Calculated properties

Crystal; Space group; System; Functional; Remark; Result
amorphous SiO2 with 2.1 OSiMe3/nm² and 2.1 OH/nm²; -; "band of the antisymmetric Si-O stretch of OH bonded to Si (mixed with the motion of the slab's own bonds; one mode per cell), simulation cell of 1.5 nm²"; PBEsol; one small patch, and a learned potential made the glass; average bond length for the stretching mode 1.607 Å
amorphous Si3N4 with 4.3 NH2 and 4.3 NH per 100 Å² of surface; -; "Mo(CO)6 adsorbed on a full inhibitor layer of CF3COOH (bound by CF3COOH + NH2* → C2O2F3* + NH3; 3.4 per nm²), less one molecule per cell,, 1.16 nm² surface unit cell, gas-phase pressure of 10 Pa"; transition-state theory on optB88-vdW//r2SCAN+rVV10; "not checked against measurements; one patch of a glass that a learned potential made; the slab has a lower form; with estimated vibrations"; log10(equilibrium coverage) of the molecularly adsorbed species at 250 °C, as a fraction of sites and with reactions neglected -5.2
Al atom dissolved interstitially in amorphous Ga2O3; -; q = +1, mean over supercells; DD-PBE0 on r2SCAN geometries; "not checked against measurements; a learned potential made the glass; charge or spin leaves the guest in some cells; an electronic state is unsure; a lower path may be missing"; barrier for 10 Å migration out of its deepest site 3.76 eV
Cl substituting for Ni at the (110) twin boundary in MnP-type NiSi; -; one solute atom per 0.68 nm²; PBEsol; "not checked against measurements; the solute relaxes over 1 Å off that site"; solute segregation energy to the energetically preferred site from a substitutional site in bulk NiSi (negative if bound) -1.14 eV
atomic B on the stepped Mo(321) surface; -; B at its most stable site, 1.8 atoms/nm²; rev-vdW-DF2; -; "frozen-host frequency of the lowest-lying of the three vibrational modes of the boron atom 310 1/cm; intermediate frequency among the three frozen-host vibrational modes of the boron atom 363 1/cm; highest of three vibrational eigenfrequencies with only the B atom free to move 488 1/cm"
wurtzite-type Ga0.75Sc0.25N with gadolinium substituted on 8.33% of the cation sites; -; σ = 0, single SQS configuration, Ga32Sc12Gd4N48; HSE06; not checked against measurements; "a-axis length 3.335 Å; lattice parameter c 5.226 Å"
the gas-phase dissociative ionization e⁻ + SbF2Cl → SbF2⁺ + Cl + 2 e⁻; -; -; ωB97M-V//ωB97X-D3(BJ); not checked against measurements; 0 K thermochemical limit for the reaction 12.26 eV
gaseous Ir(PF3); -; name: (trifluorophosphine)iridium; ωB97X-D3(BJ); -; internuclear separation R(Ir–P) 2.052 Å
second transition state in the aqueous oxidation of the Si-Si bond of Si(SiH3)(OH)2-SiH3 (a cluster model of silicon) by H2O2 with HCl; -; "3 further explicit waters, etchant at 1 mol/L, its parts already together, multistep oxidation; at this point: Si-O forms, Si-Si breaks, O-O breaks and H transfer"; ωB97M-V/SMD//B3LYP-D4; -; "Si-Si WBO (bond to leaving group) 0.67; IAO partial charge of the central Si 1.20 e; net atomic charge of the leaving Si from IAO population analysis 0.29 e"
amorphous Al2O3 surface with an OH density of 7.2 nm⁻²; -; reaction O-H* + InMe3 → O-InMe2* + CH4 (InMe3 = trimethylindium), 1.11 nm² surface unit cell, gas-phase pressure of 10 Pa; transition-state theory on r2SCAN+rVV10; "not checked against measurements; one patch of a glass that a learned potential made; the slab has a lower form; with estimated vibrations"; "Ea for desorption of the gaseous product (Arrhenius, 250 °C) 0.20 eV; log10 of the prefactor of desorption of the gaseous product in s⁻¹ at 250 °C 14.7; lg(k_des/s⁻¹) for gaseous product desorption, T = 250 °C 12.7"
amorphous HfO2 on amorphous Al2O3; -; "Al atom (bonded to 4 O at 1.75 to 1.80 Å; 1.6 Å from the defect's centre; 0.9 Å into the amorphous Al2O3 from the interface) at an O vacancy (charge +2; 1.0 Å into the amorphous Al2O3 from the interface) in a stack"; r2SCAN ΔSCF on HSE06 geometries; "atoms' shifts narrowly missed their lab check; one small model of the interface; includes a wider rearrangement of the stack; the frozen core made Al's shifts 12% off in test molecules"; Al 2p BE shift (reference: mean peak position inside the amorphous Al2O3, defect absent) 0.52 eV
LaSn; Cmcm, orthorhombic; r²SCAN meta-GGA geometry, axes labelled b, a, c from longest to shortest; PBEsol; -; "product of bulk resistivity and electron mean free path for current along a, with constant mean free path 78.4 ×10⁻¹⁶ Ω m²; product of bulk resistivity and electron mean free path for current along b, with constant mean free path 32.7 ×10⁻¹⁶ Ω m²; c-axis ρ₀λ figure of merit in the constant-mean-free-path approximation 11.2 ×10⁻¹⁶ Ω m²; ρλ product (constant mean free path, from the direction-averaged conductivity) 22.6 ×10⁻¹⁶ Ω m²"